DFT results

HfCo₂ (space group Fd3̄m) by SCAN -> average DOS within approximately ±0.4 eV of the Fermi level 1.263 states/eV per atom
LaPd2Ga (space group P63/mmc), (10-10) surface, 11.4 Å film by OFR2 -> average DOS within approximately ±0.2 eV of the Fermi level 0.586 states/eV per atom
La₂Cu₃Ge (space group Fmmm), neutral germanium-on-copper antisite defect (site 2 of 2), 36-atom cell by r²SCAN -> mean radial shift ⟨Δr⟩ of the defect's first neighbours (negative if inward) 0.003 Å, max. displacement of host atoms 0.047 Å
Y5Ni2Bi (space group Fmmm), neutral Bi vacancy, 32-atom cell by HSE06 -> average DOS within approximately ±0.4 eV of the Fermi level 0.770 states/eV per atom